Computed values

1. Zr-N cleavage by F⁻(aq) in ZrF₃-NHZr(OH)₃ (oxidized Zr nitride surface, cluster model), 3 further explicit waters, etchant at 1 mol/L, a path on which the metal first binds the new group: ωB97M-V/C-PCM//B3LYP-D4 (remark: this method missed its lab check; the change with temperature is unreliable; the metal has fewer neighbors than in many solids, so may react far more easily than its film; the metal may hold too few waters; ωB97M-V's barriers on metals are below measured ones; forms with a further bridge, which can be much lower, were left out) log10 of the Eyring rate per bond in s⁻¹ (80 °C, 1 mol/L of etchant) -0.4
2. baddeleyite (ZrO₂), Ga dopant on a Zr site neighboring a N dopant on an O site (Ga_Zr–N_O), charge +3, spin 1/2, on the O site with 3 Zr at a mean 2.09 Å, about C1 symmetry, nucleus: O with 1 N at 1.35 Å and 2 Zr at 2.19 to 2.31 Å, 1.35 Å from the atom with the most spin: hybrid DFT (HSE06) isotropic ¹⁷O hyperfine coupling a -11.7 MHz, axial ¹⁷O hyperfine coupling b (A∥ = a + 2b) -22.1 MHz, quadrupole coupling eQVzz/h of ¹⁷O -12.9 MHz, field-gradient asymmetry η 0.55, net spin on the atom (in its Voronoi cell) 0.117 electrons, net s spin on the atom (in its PAW sphere) 0.002 electrons
3. monoclinic Ga₂O₃, Mg dopant on a Ga site neighboring a S dopant on an O site (Mg_Ga–S_O), charge 0, spin 1/2, on the O site with 3 Ga at a mean 1.91 Å and the Ga site with 6 O at a mean 2.00 Å, about C1 symmetry, nucleus: Ga with 4 O at 1.82 to 1.88 Å, 2.89 Å from the atom with the most spin: DD-PBE0 on HSE06 geometries (remark: this charge is never the stable one) quadrupole coupling eQVzz/h of ⁶⁹Ga 17.2 MHz, net spin on the atom (in its Voronoi cell) -0.004 electrons
4. amorphous Ga-Zn oxide (Ga:Zn = 1:5), Zn atom (bonded to 3 O; to 4 O without the defect; 1.94 Å from the defect) at an O vacancy (charge 0; the missing O was bonded to 5 Zn; nearest metals Zn at 1.9 Å, Zn at 2.0 Å, Zn at 2.1 Å, Zn at 2.4 Å and Zn at 2.6 Å): DFT (r2SCAN) (remark: such values missed their lab check; a learned potential made the glass; the sign means little, as η is near 1) quadrupole coupling C_Q of ⁶⁷Zn 20.7 MHz, field-gradient asymmetry η 0.93
5. Al vacancy near the interface of SiO₂ on polar Al₀.₂₅Ga₀.₇₅N surfaces, 3.1 Å into the Al0.25Ga0.75N from interface 1, the metal face, (0001), of Al0.25Ga0.75N against SiO2, at a site bonded to 4 N: DFT (r2SCAN) (remark: one site in one model; a metastable level in HSE06; a broken-symmetry spin state; the same calculation in HSE06 missed its lab check) transition level above valence band of Al0.25Ga0.75N (+1/0) 0.20 eV
6. O on As's site near the interface of Al2O3 on As-terminated In0.5Ga0.5As(001), 9.4 Å into the In0.5Ga0.5As from interface 2, the lower As-terminated (001) face of In0.5Ga0.5As against Al2O3, at a site bonded to 2 Ga + 2 In: hybrid DFT (HSE06) (remark: one site in one model; one charge is only metastable; this method missed its lab check) transition level above valence band of amorphous Al2O3 (+1/-1) 4.31 eV, transition level below conduction band of amorphous Al2O3 (+1/-1) 1.13 eV, transition level above valence band of In0.5Ga0.5As (0/-1) 0.58 eV, transition level below conduction band of In0.5Ga0.5As (0/-1) -0.06 eV, transition level above valence band of amorphous Al2O3 (0/-1) 4.17 eV, transition level below conduction band of amorphous Al2O3 (0/-1) 1.27 eV
7. the aqueous conversion of [TaO(C2H3O2)2(OH)2(H2O)]⁻ (distorted octahedral, singlet, ligand bound by 2 carboxyl O) to [Ta(C2H3O2)2(OH)4]⁻ (octahedral, singlet, ligand bound by 2 carboxyl O), balanced by liquid water; ligand, in any protonation state: acetate: r2SCAN-D4/SMD//B3LYP-D4 with no outer waters (remark: not checked against measurements) standard Gibbs energy change at 25 °C -1.7 kJ/mol
8. a-In–Ga–Zn–O with cation ratio In:Ga:Zn = 3:2:1, O atom (bonded to 2 In and 2 Ga; 3.28 Å from the defect) at interstitial H (charge -1; as a hydroxyl; nearest metals Ga at 2.5 Å, Ga at 2.6 Å, Ga at 2.6 Å, In at 2.8 Å and In at 2.8 Å): HSE06 on r2SCAN geometries (remark: such values missed their lab check; a learned potential made the glass; it may ionize in a larger cell; metals trap two of the electrons, and in HSE06 such forms are almost never as stable as charge +1; includes a lasting rearrangement of the glass) quadrupole coupling C_Q of ¹⁷O 2.94 MHz
9. an N vacancy near the interface of SiO2 on Si3N4 (model 2), 4.9 Å into the amorphous Si3N4 from interface 2, at a site bonded to 3 Si: hybrid DFT (HSE06) (remark: one site in one model; its rebonding leaves an atom further out short of a bond; this method missed its lab check; includes rebonding) mass-weighted displacement ΔQ between the charge states (+3/+1) 15.2 amu^½ Å
10. rhombohedral Bi₂Se₃, Hf dopant on a Bi site (Hf_Bi), with the pure elements as reservoirs: rev-vdW-DF2 with HSE06 band edges (remark: not checked against measurements) formation energy with Fermi level in mid gap -2.68 eV, most stable charge with Fermi level in mid gap 1 e
11. a-SiO₂ surface at a coverage of 4.1 OH/nm², band of the symmetric C-H stretch of CH2 bonded to C and N (one mode per cell) at the reacting site after the step (O)2Hf(NEtMe)2* + H2O → (O)2Hf(NEtMe)(OH)* + HNEtMe (earlier: Hf(NEtMe)4 binds at O-H and loses NEtMe as HNEtMe, then the grafted group loses NEtMe as HNEtMe to another O-H), 1.5 nm² cell: r2SCAN+rVV10 (remark: not checked against measurements; one small patch, and a learned potential made the glass; the product may have lower forms) infrared intensity (per cell, field normal to the surface) 12 km/mol
12. amorphous In-Ga mixed oxide with a molar In-to-Ga ratio of 1:2, In atom (bonded to 4 O at 2.05 to 2.15 Å), defect-free, quenched sample 8: DFT (r2SCAN) (remark: such values missed their lab check, which had only other elements; a learned potential made the glass) quadrupole coupling C_Q of ¹¹⁵In 274 MHz, field-gradient asymmetry η 0.51
13. IrSi in Pnma, #62, Heᵢ diffusion, on the way He takes a site of Si and pushes that atom out, in the fastest direction, along [010]: RPBE + harmonic transition-state theory on rescaled r2SCAN geometries and vibrations (remark: not checked against measurements; the barrier within one plane is at rougher settings; one hop wasn't confirmed by a DFT saddle, so a barrier may be higher; most of the impurity would be trapped at vacancies, so a measured diffusivity would be lower) log10 of the diffusivity in m²/s (100 °C) -18.1, log10 of the diffusivity in m²/s (400 °C) -12.6, log10 of the diffusivity in m²/s (800 °C) -10.1, activation energy of diffusion (Arrhenius slope at 400 °C) 0.91 eV, log10 of the diffusion prefactor D0 in m²/s (400 °C) -5.8
14. bare Ge(100), with buckled dimers (p(2×2)), band of the Mo-Cl stretch of Cl bonded to Mo (one mode per cell) at the reacting site before the step MoO2Cl* → MoO2* + Cl* (earlier: MoO2Cl2 dissociates at its bond to Cl), 1.3 nm² cell: rev-vdW-DF2 mean length of the stretching bonds 2.273 Å
15. ligand substitution [Ir(H₂O)₆]³⁺ + SO₄²⁻ → [Ir(SO₄)(H₂O)₅]⁺ + H₂O in water, ligand, in any protonation state: sulfate: ωB97M-V/SMD//B3LYP-D4 with 12 explicit outer waters (remark: this method missed its lab check; the method's mean absolute error on like measurements is 2.5 log units) log10 of the binding constant at 25 °C 4.5, standard Gibbs energy of reaction at 25 °C -25.5 kJ/mol
16. F on O's site in a stack of monoclinic HfO₂(010) between TiN(001) electrodes with 3.7 more O per nm², 4.7 Å from the electrode's outer plane at interface 1, in the monoclinic HfO2, at a site bonded to 3 Hf, 9.4×10¹³ per cm²: LAK (remark: one site in one model; the charge is unsure) charge state at the electrode's Fermi level 1 e
17. borosilicate glass with four B to 15 Si (modelled as Si30B8O72), reaction B-O + HCl → B-Cl + H-O of one molecule with one B-O bond, at one 1.36 Å bond picked as typical, with the attacked B bonded to 3 O, and the leaving O to 1 B and 1 Si at an angle of 149° to the bond: r2SCAN+rVV10 (remark: the glass is a bond-switching model) zero-point correction to the energy of the molecule beside the bond before it reacts (relative to the free gas and the empty glass) 0.06 eV
18. Pd(001)/P4mm-PbZr₀.₅Ti₀.₅O₃(001)/Pd(001) junction in short circuit, 17 cation planes thick, ending in PbO, ordered alloy, fcc Pd strained to fit the film, single domain, planes counted from the interface that the polarization points away from: r2SCAN+rVV10 (remark: not checked against measurements; an interface reacted) density of states at the Fermi level in cation plane 1 0.059 per eV per cation, density of states at the Fermi level in cation plane 2 0.015 per eV per cation, density of states at the Fermi level in cation plane 3 0.0014 per eV per cation, density of states at the Fermi level in cation plane 4 0.00057 per eV per cation, density of states at the Fermi level in cation plane 5 5.6e-05 per eV per cation, density of states at the Fermi level in cation plane 6 3e-05 per eV per cation
19. gaseous HfH2F, name: fluorodihydridohafnium: binary-encounter-Bethe (BEB) theory on G0W0 levels//ωB97X-D3(BJ) (remark: not checked against measurements; a structure keeps a stray imaginary mode) electron-impact ionization rate coefficient (Maxwellian electrons, kT = 2 eV) 4.3e-16 m³/s, electron-impact ionization rate coefficient (Maxwellian electrons, kT = 3 eV) 2.7e-15 m³/s, electron-impact ionization rate coefficient (Maxwellian electrons, kT = 5 eV) 1.4e-14 m³/s, electron-impact ionization rate coefficient (Maxwellian electrons, kT = 10 eV) 5.9e-14 m³/s
20. Si₀.₅Ge₀.₅(100)-2×1:H (one per dimer atom) + O (13.1 per nm²), recoil ejection of SiO from the surface, kick along the outward normal to the group SiO as a whole with ligands that it shared with its neighbours, which has 3 Si-O and 1 O-Si bonds to the surface and whose Si lies 4.83 Å below the highest atom, 1.22 nm² cell at 0 K: r2SCAN molecular dynamics (remark: not checked against measurements; it passes close to another atom; the threshold for a recoil of one of its atoms alone could be quite different) threshold recoil energy 21.8 eV, ratio of the threshold recoil energy to the frozen-atom removal energy 1.38
21. SiH₄* dissociating into SiH₃* and H* on Ni/Si-terminated NiSi (111) precovered with 1.9 1-dimethylamino-2-propoxide per square nanometre, 1.54 nm² cell, dmap: 1-dimethylamino-2-propoxide: harmonic transition-state theory on optB88-vdW//rev-vdW-DF2 (remark: the same calculation in rev-vdW-DF2 missed its lab check on clean surfaces' barriers; an adsorbed state may be short-lived; the layer has a lower arrangement that the search missed) log10 of the forward rate constant in s⁻¹ (200 °C) 7.8, log10 of the forward rate constant in s⁻¹ (300 °C) 8.6, log10 of the forward rate constant in s⁻¹ (400 °C) 9.2
22. initially bare GaN(10-10), after replacing 2 N by 3 O at 1.0 places per nm², 0.99 nm² cell: r2SCAN+rVV10 (remark: from a provisional projection) mean ICOHP of the intact back bonds to N before the modification (surface Ga bonded to 2 O of the added atoms) -5.74 eV, mean ICOHP of the intact back bonds to N after the modification (surface Ga bonded to 2 O of the added atoms) -5.31 eV
23. clean (111) surface of rhodium, C atom (bonded to 3 H and N; one of 6 alike) of intact adsorbed HfCp(NMe2)3, coverage 1.01 per nm²: r2SCAN on r2SCAN+rVV10 geometries (remark: partly dissociated, with a bond stretched by over 18%) range of the initial-state C 1s shifts over the like atoms (highest less lowest) 0.37 eV
24. Zn2SnO4 (P4122) with Ta on 12.5% of the Zn sites (3.1×10²¹ cm⁻³), periodic array of neutral dopants, site beside 6 O, at the undoped r2SCAN lattice, site symmetry 1, no spin-orbit coupling: LAK on r2SCAN geometries (remark: not checked against measurements; its carriers are neither clearly free nor bound) shift of the valence band edge on doping (aligned at the host's cores) -0.094 eV, spectral weight kept by the valence band edge 66 %, share of the valence band edge on Ta 0.6 %, spin splitting of the valence band edge (minority minus majority) 0.014 eV